First-principles data

Crystal  Space group  Method  Remark  Energy of mixing from SnHfGe2O7 and SnHfSi2O7 in the C2 structure [meV/atom]
SnHfSiGeO₇  P1, no. 1  r2SCAN+D3(BJ)-ATM  doubtful: the cell and its end members may not have kept one structure  2.343